Relaxed structures from a DFT study of the etch step *AlBr + HBr(g) → *AlBr-Br + H (on 1 O), where Br is shared with Al (HBr splitting its H-Br bond; once the site has reacted with 1 HBr) on bare α-Al2O3(1-102)

They can include metastable forms, forms that only their symmetry keeps from distorting, and reference structures, such as a clean host or a free molecule. Many lattices were held, and may come from another functional. Learned potentials proposed many of the starting structures, and made any amorphous part.

A slab (60 Al, 2 Br, 2 H and 90 O atoms), relaxed in r2SCAN+rVV10 with the first 50 atoms held:
154
Lattice="10.7983 0 0 0.6738 11.2722 0 0 0 25" pbc="T T F"
O 1.942 0.214 6
O 6.597 0.615 6
O 8.556 2.468 6
O 2.412 2.869 6
O 4.371 4.723 6
O 9.026 5.123 6
O 10.985 6.977 6
O 4.841 7.378 6
O 6.8 9.231 6
O 0.657 9.632 6
Al 8.32 0.701 6.405
Al 1.066 1.7 6.405
Al 4.136 2.955 6.405
Al 7.68 3.955 6.405
Al 10.75 5.21 6.405
Al 3.495 6.209 6.405
Al 6.565 7.464 6.405
Al 10.109 8.464 6.405
Al 2.38 9.719 6.405
Al 5.924 10.718 6.405
O 10.227 0.906 6.92
O 4.373 1.151 6.92
O 6.042 3.16 6.92
O 10.987 3.405 6.92
O 1.858 5.415 6.92
O 6.802 5.66 6.92
O 8.472 7.669 6.92
O 2.617 7.914 6.92
O 4.287 9.924 6.92
O 9.231 10.169 6.92
Al 2.884 0.315 7.686
Al 6.163 1.457 7.686
Al 9.498 2.569 7.686
Al 1.979 3.712 7.686
Al 5.314 4.824 7.686
Al 8.592 5.966 7.686
Al 1.129 7.078 7.686
Al 4.408 8.221 7.686
Al 7.743 9.333 7.686
Al 11.021 10.475 7.686
O 7.975 1.323 8.135
O 1.775 1.754 8.135
O 3.791 3.577 8.135
O 8.389 4.008 8.135
O 10.404 5.831 8.135
O 4.204 6.263 8.135
O 6.22 8.086 8.135
O 10.818 8.517 8.135
O 2.035 10.34 8.135
O 6.633 10.772 8.135
O 5.488 1.727 9.409
O 10.092 2.151 9.414
O 1.302 3.976 9.412
O 5.91 4.405 9.414
O 7.917 6.235 9.412
O 1.726 6.66 9.41
O 3.732 8.489 9.411
O 8.336 8.917 9.413
O 10.343 10.743 9.412
O 4.15 11.17 9.408
Al 8.594 0.929 9.804
Al 1.108 2.056 9.806
Al 4.406 3.181 9.805
Al 7.721 4.305 9.806
Al 11.026 5.433 9.803
Al 3.536 6.558 9.805
Al 6.835 7.691 9.802
Al 10.149 8.817 9.803
Al 2.656 9.947 9.805
Al 5.955 11.073 9.795
O 7.093 0.1 10.5
O 1.233 0.345 10.494
O 2.912 2.349 10.498
O 7.847 2.597 10.505
O 9.526 4.602 10.496
O 3.664 4.849 10.499
O 5.341 6.859 10.495
O 10.278 7.109 10.493
O 1.154 9.115 10.495
O 6.093 9.367 10.5
Al 3.021 0.645 11.2
Al 6.353 1.767 11.186
Al 9.667 2.893 11.192
Al 2.164 4.014 11.204
Al 5.467 5.148 11.189
Al 8.784 6.278 11.18
Al 1.288 7.404 11.181
Al 4.588 8.532 11.187
Al 7.894 9.663 11.185
Al 11.212 10.787 11.186
O 4.843 0.55 11.551
O 9.453 0.967 11.581
O 0.674 2.785 11.586
O 5.275 3.218 11.588
O 7.282 5.058 11.576
O 1.089 5.478 11.572
O 3.096 7.308 11.574
O 7.7 7.738 11.58
O 9.703 9.562 11.578
O 3.52 9.991 11.581
O 0.618 7.697 12.849
O 2.402 0.918 12.882
O 6.954 1.322 12.892
O 8.972 3.184 12.853
O 2.776 3.628 12.873
O 4.796 5.457 12.85
O 9.401 5.879 12.852
O 5.215 8.135 12.855
O 7.217 9.983 12.866
O 1.019 10.39 12.855
Al 5.383 0.134 13.236
Al 8.79 1.238 13.308
Al 1.318 2.349 13.332
Al 4.56 3.485 13.311
Al 7.89 4.645 13.294
Al 0.425 5.735 13.301
Al 3.686 6.891 13.302
Al 7.007 7.975 13.292
Al 10.332 9.138 13.284
Al 2.862 10.316 13.327
O 6.394 3.828 14.046
O 8.821 8.3 14.045
O 10.562 1.538 14.078
O 4.78 1.77 14.077
O 0.524 4.038 14.05
O 2.201 6.064 14.057
O 7.153 6.3 14.072
O 2.97 8.566 14.069
O 4.664 10.549 14.085
O 9.555 10.806 14.076
Al 6.614 2.081 14.546
Al 7.988 9.931 14.538
Al 9.708 3.246 14.575
Al 5.505 5.499 14.571
Al 9.062 6.495 14.579
Al 1.338 7.761 14.572
Al 4.862 8.755 14.591
Al 0.679 11.004 14.586
Al 2.411 4.26 14.667
Al 3.12 0.968 14.887
O 8.326 2.083 14.982
O 2.192 2.477 14.987
O 4.174 4.32 14.977
O 8.822 4.731 14.984
O 10.782 6.589 14.994
O 4.638 6.988 14.987
O 6.604 8.85 14.992
O 11.227 9.234 14.976
O 2.383 11.076 14.995
O 6.452 0.195 15.114
H 5.783 0.087 15.835
Br 4.101 0.756 17.096
Br 1.618 4.779 17.162
H 2.487 3.703 17.544

A slab (60 Al, 2 Br, 2 H and 90 O atoms), relaxed in r2SCAN+rVV10 with the first 50 atoms held:
154
Lattice="10.7983 0 0 0.6738 11.2722 0 0 0 25" pbc="T T F"
O 1.942 0.214 6
O 6.597 0.615 6
O 8.556 2.468 6
O 2.412 2.869 6
O 4.371 4.723 6
O 9.026 5.123 6
O 10.985 6.977 6
O 4.841 7.378 6
O 6.8 9.231 6
O 0.657 9.632 6
Al 8.32 0.701 6.405
Al 1.066 1.7 6.405
Al 4.136 2.955 6.405
Al 7.68 3.955 6.405
Al 10.75 5.21 6.405
Al 3.495 6.209 6.405
Al 6.565 7.464 6.405
Al 10.109 8.464 6.405
Al 2.38 9.719 6.405
Al 5.924 10.718 6.405
O 10.227 0.906 6.92
O 4.373 1.151 6.92
O 6.042 3.16 6.92
O 10.987 3.405 6.92
O 1.858 5.415 6.92
O 6.802 5.66 6.92
O 8.472 7.669 6.92
O 2.617 7.914 6.92
O 4.287 9.924 6.92
O 9.231 10.169 6.92
Al 2.884 0.315 7.686
Al 6.163 1.457 7.686
Al 9.498 2.569 7.686
Al 1.979 3.712 7.686
Al 5.314 4.824 7.686
Al 8.592 5.966 7.686
Al 1.129 7.078 7.686
Al 4.408 8.221 7.686
Al 7.743 9.333 7.686
Al 11.021 10.475 7.686
O 7.975 1.323 8.135
O 1.775 1.754 8.135
O 3.791 3.577 8.135
O 8.389 4.008 8.135
O 10.404 5.831 8.135
O 4.204 6.263 8.135
O 6.22 8.086 8.135
O 10.818 8.517 8.135
O 2.035 10.34 8.135
O 6.633 10.772 8.135
O 5.489 1.723 9.413
O 10.092 2.154 9.413
O 1.3 3.978 9.41
O 5.912 4.405 9.413
O 7.92 6.239 9.413
O 1.723 6.662 9.411
O 3.729 8.479 9.402
O 8.336 8.922 9.418
O 10.343 10.742 9.418
O 4.149 11.173 9.401
Al 8.598 0.935 9.81
Al 1.1 2.056 9.801
Al 4.414 3.178 9.807
Al 7.723 4.299 9.81
Al 11.024 5.432 9.802
Al 3.533 6.546 9.801
Al 6.843 7.698 9.8
Al 10.145 8.831 9.804
Al 2.656 9.943 9.792
Al 5.953 11.081 9.798
O 7.09 0.104 10.503
O 1.229 0.337 10.476
O 2.91 2.352 10.495
O 7.857 2.597 10.515
O 9.529 4.607 10.499
O 3.658 4.844 10.504
O 5.344 6.853 10.489
O 10.276 7.118 10.495
O 1.153 9.124 10.516
O 6.091 9.368 10.494
Al 3.006 0.659 11.185
Al 6.361 1.757 11.217
Al 9.679 2.905 11.208
Al 2.158 4.002 11.204
Al 5.473 5.138 11.195
Al 8.775 6.283 11.177
Al 1.283 7.402 11.176
Al 4.601 8.51 11.16
Al 7.876 9.685 11.208
Al 11.227 10.795 11.214
O 3.533 9.965 11.525
O 4.818 0.556 11.568
O 9.479 0.974 11.588
O 0.687 2.783 11.585
O 5.281 3.222 11.582
O 7.289 5.06 11.579
O 1.089 5.478 11.577
O 3.089 7.308 11.573
O 7.698 7.754 11.583
O 9.706 9.581 11.6
O 4.783 5.45 12.844
O 9.39 5.9 12.849
O 0.61 7.706 12.841
O 5.195 8.107 12.841
O 2.311 0.833 12.856
O 7.018 1.334 12.873
O 9.021 3.198 12.883
O 2.782 3.569 12.881
O 7.157 10.006 12.879
O 1.057 10.403 12.94
Al 2.957 10.303 13.206
Al 5.209 0.18 13.316
Al 8.8 1.31 13.296
Al 1.362 2.284 13.333
Al 4.584 3.44 13.331
Al 7.922 4.642 13.305
Al 0.391 5.732 13.295
Al 3.692 6.882 13.283
Al 6.992 7.984 13.286
Al 10.307 9.109 13.282
O 0.543 4.062 14.05
O 2.196 6.081 14.049
O 8.806 8.323 14.049
O 10.598 1.519 14.086
O 4.9 1.823 14.052
O 6.416 3.877 14.057
O 7.147 6.328 14.071
O 2.921 8.613 14.104
O 4.582 10.449 14.092
O 9.521 10.822 14.078
Al 6.632 2.104 14.498
Al 7.936 9.955 14.523
Al 2.417 4.294 14.561
Al 5.508 5.498 14.557
Al 9.039 6.511 14.586
Al 1.32 7.755 14.558
Al 4.855 8.735 14.576
Al 11.279 11.009 14.605
Al 9.746 3.26 14.734
O 8.328 2.081 14.978
O 4.147 4.343 14.972
O 8.813 4.76 14.987
O 10.766 6.607 14.975
O 4.613 6.985 14.974
O 6.585 8.845 15.004
O 11.226 9.236 15.002
O 2.143 2.559 15.073
O 6.428 0.194 15.176
H 5.715 0.034 15.809
O 1.03 0.09 15.916
Al 1.708 1.688 16.454
H 1.9 10.589 16.459
Br 10.627 2.908 17.215
Br 3.241 1.139 18.036

A slab (60 Al, 2 Br, 2 H and 90 O atoms), relaxed in r2SCAN+rVV10 with the first 50 atoms held:
154
Lattice="10.7983 0 0 0.6738 11.2722 0 0 0 25" pbc="T T F"
O 1.942 0.214 6
O 6.597 0.615 6
O 8.556 2.468 6
O 2.412 2.869 6
O 4.371 4.723 6
O 9.026 5.123 6
O 10.985 6.977 6
O 4.841 7.378 6
O 6.8 9.231 6
O 0.657 9.632 6
Al 8.32 0.701 6.405
Al 1.066 1.7 6.405
Al 4.136 2.955 6.405
Al 7.68 3.955 6.405
Al 10.75 5.21 6.405
Al 3.495 6.209 6.405
Al 6.565 7.464 6.405
Al 10.109 8.464 6.405
Al 2.38 9.719 6.405
Al 5.924 10.718 6.405
O 10.227 0.906 6.92
O 4.373 1.151 6.92
O 6.042 3.16 6.92
O 10.987 3.405 6.92
O 1.858 5.415 6.92
O 6.802 5.66 6.92
O 8.472 7.669 6.92
O 2.617 7.914 6.92
O 4.287 9.924 6.92
O 9.231 10.169 6.92
Al 2.884 0.315 7.686
Al 6.163 1.457 7.686
Al 9.498 2.569 7.686
Al 1.979 3.712 7.686
Al 5.314 4.824 7.686
Al 8.592 5.966 7.686
Al 1.129 7.078 7.686
Al 4.408 8.221 7.686
Al 7.743 9.333 7.686
Al 11.021 10.475 7.686
O 7.975 1.323 8.135
O 1.775 1.754 8.135
O 3.791 3.577 8.135
O 8.389 4.008 8.135
O 10.404 5.831 8.135
O 4.204 6.263 8.135
O 6.22 8.086 8.135
O 10.818 8.517 8.135
O 2.035 10.34 8.135
O 6.633 10.772 8.135
O 5.488 1.727 9.409
O 10.092 2.151 9.414
O 1.302 3.976 9.412
O 5.91 4.405 9.414
O 7.917 6.235 9.412
O 1.726 6.66 9.41
O 3.732 8.489 9.411
O 8.336 8.917 9.413
O 10.343 10.743 9.412
O 4.15 11.17 9.408
Al 8.594 0.929 9.804
Al 1.108 2.056 9.806
Al 4.406 3.181 9.805
Al 7.721 4.305 9.806
Al 11.026 5.433 9.803
Al 3.536 6.558 9.805
Al 6.835 7.691 9.802
Al 10.149 8.817 9.803
Al 2.655 9.947 9.805
Al 5.955 11.073 9.795
O 7.093 0.1 10.5
O 1.233 0.345 10.494
O 2.912 2.349 10.498
O 7.847 2.597 10.505
O 9.526 4.602 10.496
O 3.664 4.849 10.498
O 5.341 6.859 10.495
O 10.278 7.109 10.493
O 1.154 9.114 10.495
O 6.093 9.367 10.5
Al 3.021 0.645 11.2
Al 6.353 1.767 11.186
Al 9.667 2.893 11.192
Al 2.164 4.014 11.204
Al 5.467 5.148 11.189
Al 8.784 6.278 11.18
Al 1.288 7.404 11.181
Al 4.588 8.532 11.187
Al 7.894 9.663 11.185
Al 11.212 10.787 11.186
O 4.843 0.55 11.551
O 9.453 0.967 11.581
O 0.674 2.785 11.586
O 5.275 3.218 11.588
O 7.282 5.058 11.576
O 1.089 5.478 11.572
O 3.096 7.308 11.574
O 7.7 7.738 11.58
O 9.703 9.561 11.578
O 3.52 9.991 11.581
O 0.618 7.697 12.849
O 2.402 0.918 12.882
O 6.955 1.322 12.892
O 8.972 3.184 12.853
O 2.776 3.629 12.873
O 4.796 5.457 12.85
O 9.401 5.879 12.852
O 5.215 8.135 12.855
O 7.216 9.983 12.866
O 1.019 10.39 12.855
Al 5.383 0.134 13.236
Al 8.79 1.238 13.308
Al 1.318 2.349 13.332
Al 4.56 3.485 13.31
Al 7.891 4.645 13.294
Al 0.425 5.735 13.302
Al 3.686 6.89 13.302
Al 7.007 7.974 13.292
Al 10.332 9.138 13.284
Al 2.862 10.316 13.326
O 6.394 3.828 14.045
O 8.821 8.3 14.045
O 10.562 1.537 14.078
O 4.78 1.769 14.076
O 0.524 4.038 14.051
O 2.201 6.063 14.059
O 7.154 6.3 14.072
O 2.97 8.565 14.069
O 4.664 10.549 14.086
O 9.555 10.805 14.076
Al 6.614 2.081 14.546
Al 7.988 9.931 14.538
Al 9.708 3.246 14.575
Al 5.505 5.499 14.571
Al 9.062 6.494 14.579
Al 1.337 7.761 14.573
Al 4.862 8.755 14.591
Al 0.679 11.004 14.586
Al 2.411 4.26 14.667
Al 3.121 0.967 14.886
O 8.326 2.083 14.982
O 2.192 2.476 14.985
O 4.175 4.319 14.976
O 8.822 4.731 14.984
O 10.782 6.59 14.994
O 4.639 6.988 14.987
O 6.604 8.85 14.993
O 11.227 9.234 14.977
O 2.384 11.076 14.995
O 6.452 0.195 15.114
H 5.783 0.087 15.835
Br 4.099 0.764 17.098
Br 1.639 4.745 17.177
H 2.5 3.648 17.519
